When the fluorite CoSi₂ Σ11 (113)[11̄0] symmetric tilt boundary with Mg replacing Si (1.07 solute atoms/nm²) is calculated with PBEsol (remark: not checked against measurements), the segregation energy from the same sort of site in bulk CoSi2 (negative if bound) (most stable site) is -1.10 eV.